DFT results

Cd1 Ga10 O16 (space group R3m) was studied in r²SCAN, where its formation enthalpy equals -2.00 eV per atom. Within r²SCAN, O3 Pb1 Zr1 (space group Amm2) is found to have a formation enthalpy of -2.70 eV per atom.